Computed values

Q: What does r2SCAN meta-GGA give for tetragonal LaYCo2Si2 (No. 99)?
A: The V/N is 18.9 Å³/atom.

Task: estimate the r2SCAN+rVV10 result for monoclinic CdBr2·2H2O (No. 12).
Answer: computed energy band gap 3.63 eV

Task: estimate the r2SCAN+U result for cubic Ra2ScUO6 (No. 225).
Answer: 3d orbital population per Sc atom (occupied states) 1.2, centroid of the occupied Sc 3d PDOS (E_VBM = 0) -3.29 eV, 6d orbital population per U atom (occupied states) 1.8, centroid of the occupied U 6d PDOS (E_VBM = 0) -3.80 eV, 5f orbital population per U atom (occupied states) 2.6 and centroid of the occupied U 5f PDOS (E_VBM = 0) -1.59 eV

Task: estimate the r2SCAN meta-GGA result for Ca5(PO4)3Cl (P63/m).
Answer: n-type DOS effective mass 0.54 m₀, conduction-band effective DOS at room temperature 9.8e+18 cm^-3, energy difference between the first and second conduction bands 0.24 eV, hole effective mass 4.7 m₀, hole DOS effective mass 7.5 m₀ and Nv at room temperature 5.2e+20 cm^-3